Computed values

Formula, Space group, Case, Method, Remark, Ionisation potential of the surface with He (vacuum level minus highest occupied level) [eV]
AlN (aluminum nitride), P63mc, "(10-10) cleavage with He occupying interstitial sites on the fracture plane, wurtzite-type, He sheet concentration 1.62 nm⁻², i.e. 1 per 4 (1×1) cells of the plane, no net charge, original interplanar gap of 1.79 Å at the cut, each half ending in Al and N, He at the surface following cleavage and relaxation", r²SCAN, may depend on the slab's thickness; may be a surface state, 5.93